Calculated properties

C replacing Si at the coincidence-lattice interface between Si-terminated CoSi2(111) and β-Si3N4(0001), minimum-energy site, areal solute density 1/0.49 nm⁻², commensurate 4:1 surface cells, θ = 0°, ε(Si3N4) = -1.2%, -1.2%
functional: DFT (r2SCAN)
remark: an idealized interface, with no sites tried inside the Si3N4
shortest C-Co distance from the solute: 1.93 Å
shortest C-Si distance from the solute: 2.11 Å
net atomic charge of the C solute (Bader): -1.41 e
V_Vor(C solute): 9.4 Å³